r²SCAN predicts that NiZn3 (Pm-3m) has a mean atomic volume of 12.6 Å^3/atom.
HSE gives BeZnGe₂N₄ (Pmn2₁) a mean atomic volume of 10.2 Å^3/atom.
HSE gives Ni₄ZnO₈ (R-3m) a mean atomic volume of 10.5 Å^3/atom.
r²SCAN predicts that NaNb3N4 (P-3m1) has a mean atomic volume of 11.2 Å^3/atom.